Mo$_{4}$GaTe$_{4}$Se$_{4}$ in F$\bar{4}$3m (+0.75% isotropic strain within the (001) plane) was studied in PET-OMat-S (machine-learned potential), where its strain energy E$_{s}$ equals 1.020 meV per atom and its mean in-plane normal stress in the tension-positive convention equals 0.865 GPa. Mo3Co3Ni2 in Pmm2 (on the lattice of Mo3Co3Pt2) was studied in HSE, where its magnetic moment equals 1.03 Bohr magnetons per atom. Ta$_{3}$Ni in Pm$\bar{3}$n was studied in HSE (remark: doubtful: the average over energy may be far from the value at the Fermi level itself, and can even change the other way), where its mean density of states in a window of roughly ±0.2 eV centred on E$_{F}$ equals 0.587 states/eV per atom. Within r²SCAN, Co$_{2}$CuSn$_{4}$ in C2/m is found to have a heat of formation of 0.32 eV/atom. Within r2SCAN+D3(BJ), C5H6IN3O2 in P212121 (at 0.5 GPa) (remark: doubtful) is found to have a hole effective mass (harmonic mean over directions) of 7.179 mₑ. CrMn$_{3}$ in Pm$\bar{3}$m was studied in MEAM (force field) (remark: without LO-TO splitting), where its highest-frequency Γ mode without LO–TO splitting equals 187 1/cm. Ir$_{3}$Si in I4/mcm (+3% isotropic strain within the (001) plane) was studied in GGA-PBEsol, where its mean density of states in a window of roughly ±0.2 eV centred on E$_{F}$ equals 0.763 states/eV per atom, its strain energy E$_{s}$ equals 34.46 meV per atom and its mean in-plane normal stress in the tension-positive convention equals 12.21 GPa. Within GGA-PBEsol, Cu$_{2}$CdSnTe$_{4}$ in I$\bar{4}$2m (+3% uniaxial strain parallel to [110]) is found to have a cell volume per atom of 29.6 Å³ per atom.